Calculated properties

Br₆SnV₂ (P2/m) / r²SCAN / maximum atomic magnetic moment μ_max: 2.51 Bohr magnetons / net magnetization: 0.00 T / magnetic energy difference ΔE = E_other − EFM (lowest-energy other order): -95 meV per magnetic atom